Simulation summary

formula & space group & system & method & remark & result \\
\hline
In at the coincidence interface of Mo(110) with TiN(001) & - & substituting for Mo 1.0 Å from the interface plane, one solute atom per 0.84 nm², matched at 12:10 surface cells, rotated by 26.2°, TiN strained by -1.9% and -4.1% & r²SCAN & not checked against measurements; an idealized interface, with no sites tried inside the TiN & ΔE_seg (bulk Mo substitutional reference, negative = exothermic segregation) -0.33 eV \\
TiN(111), with a full layer of NH in the places of the next N & - & surface N atom (bonded to H and 3 Ti, and to Zn of the adsorbate; 0.1 Å above the adsorbate-free surface's top heavy atom; one of 2 alike) beside the adsorbed product of the step N-H* + ZnEt2 → N-ZnEt* + C2H6, coverage 1.08 per nm² & r2SCAN+rVV10 & an idealized termination; the product may have lower forms & N–H bond length 1.02 Å; shortest N–Ti bond 2.06 Å; N-Ti bond length (max) 2.11 Å; interatomic distance of the N-Zn bond (substrate to adsorbate) 2.25 Å \\
non-crystalline In-Ga oxide of metal composition In:Ga = 3:1 & - & In atom (bonded to 6 O; 3.93 Å from the defect) at an O vacancy (charge +2; the missing O was bonded to 3 In and 1 Ga; nearest metals In at 2.0 Å, In at 2.0 Å, Ga at 2.2 Å, In at 2.6 Å and Ga at 3.7 Å) & r²SCAN & not checked against measurements; a learned potential made the glass; without the cell's charged background, about 0.2 eV higher per unit of positive charge; with the core hole its sign may differ & In 1s BE shift (initial state only) vs. mean In BE of the defect-free film 0.03 eV; In 1s BE shift (initial state only, same atom, defective minus pristine) 0.06 eV \\
aqueous cleavage of the Al-O bond of [Al(OH)3-OSi(OH)3]⁻ (a cluster model of a silicate of Al) by water & - & hydrolysis pathway, in pure water, 3 extra water molecules treated explicitly & ωB97M-V/SMD//B3LYP-D4 & this method missed its lab check; includes the metal's uptake of water; the metal may hold too few waters; forms with a further bridge, which can be much lower, were left out & electronic energy change from isolated reactants to the transition state for aluminum–oxygen bond cleavage -5.0 kJ mol⁻¹ \\
shorted capacitor of polar (Pca21) Hf0.5Zr0.5O2 (001) on Ti-ended TiN(111) and under Ta-ended TaN(111) & - & 8 cation planes thick, ordered alloy, rock-salt TiN and rock-salt TaN strained to fit the film, abrupt single-domain model, polarization counted from cubic fluorite, polarized toward the top interface, at the interface that the polarization points away from & r2SCAN+rVV10 & not checked against measurements & number of contacts per unit area between film O and electrode Ti atoms 22.7 per nm²; minimum d(O–Ti) across the interface (film O, electrode Ti) 2.07 Å; mean contact distance between the film's oxygen and the electrode's titanium atoms 2.15 Å; number of contacts per unit area between film Zr and electrode Ti atoms 13.9 per nm²; minimum d(Zr–Ti) across the interface (film Zr, electrode Ti) 2.94 Å; mean contact distance between the film's zirconium and the electrode's titanium atoms 3.49 Å \\
interstitial F near the interface of HfO2/SiO2 on Si(001) (model 2) & - & 0.2 Å into the amorphous SiO2 from interface 3, the second interface of SiO2 with HfO2, bonded to 1 Hf at charge -1, Fermi level at the VBM of Si, against F2 molecules & HSE06 & one site in one model; not checked against measurements & defect formation energy in charge state -1 -2.76 eV \\
wurtzite GaN & P63mc & Ir on Ga's site, charge +1, spin 1/2, about Cs symmetry, nucleus: Ga with 4 N at 1.93 to 1.94 Å, 3.26 Å from the atom with the most spin, mean of 2 alike & PBEsol on HSE06 geometries & - & ⁶⁹Ga quadrupolar coupling constant CQ 9.01 MHz; ∫(ρ↑ − ρ↓) dV over the atom's Voronoi cell 0.016 electrons \\
amorphous In-Ga-Zn-O (In:Ga:Zn = 3:1:1) & - & O atom (bonded to 4 In; 3.88 Å from the defect) at interstitial H (charge -1; as a hydroxyl; nearest metals Zn at 2.3 Å, In at 2.4 Å, In at 2.5 Å, In at 3.0 Å and In at 3.2 Å) & r²SCAN & not checked against measurements; a learned potential made the glass; it may ionize in a larger cell; metals trap two of the electrons, and in HSE06 such forms are almost never as stable as charge +1; without the cell's charged background, about 0.2 eV higher per unit of positive charge; with the core hole its sign may differ & O 1s BE shift (initial state only) vs. mean O BE of the defect-free film -0.10 eV; O 1s BE shift (initial state only, same atom, defective minus pristine) -0.28 eV \\
MoOCl3* → MoOCl2* + Cl* on Mo(110) precovered with 10.7 CO/nm² & - & 1.12 nm² surface supercell & harmonic transition-state theory on r2SCAN+rVV10//rev-vdW-DF2 & the same calculation in rev-vdW-DF2 missed its lab check on clean surfaces' barriers; the saddle has no imaginary mode on a rigid slab; may be too fast, as any rise to the separated fragments isn't counted & log10 of the reactive uptake coefficient at 300 °C, excluding site blocking by the layer 0.0 \\
bare NiSi(010), in the setting Pnma, whose b is the shortest axis & - & surface Si atom (bonded to 4 Ni and Si, and to N of the adsorbate; 0.2 Å above the adsorbate-free surface's top heavy atom; one of 2 alike) beside intact adsorbed Zr(NEtMe)4, coverage 0.44 per nm² & r2SCAN on r2SCAN+rVV10 geometries & the thin slab distorts; the surface is metastable, as it has a lower form; partly dissociated, with a bond stretched by over 18% & initial-state Bader charge of Si (no core hole) 0.84 e; Bader charge on Si in the core-hole state, including the charge of the hole 0.12 e \\
aqueous reaction HOOCCOOH + Mo(O)2(OH)(OMo(O)2(OH)) → Mo(O)2(OH)(OC(O)(C(O)(OH))) + Mo(O)2(OH)2 & - & 1 mol dm⁻³ in pure water, undissociated forms, no explicit solvent & LC-ωPBE-D3(BJ)/SMD//B3LYP-D4 & checked against only a few measurements & ΔG of reaction (25 °C) 31.0 kJ mol⁻¹ \\
isolated N adatom on a 1T-HfS2 monolayer & - & - & r2SCAN+rVV10 & not checked against measurements; the adatom is metastable, as it's lower once it enters or rearranges the surface & adsorption energy relative to the free atom (negative = bound) -1.640 eV \\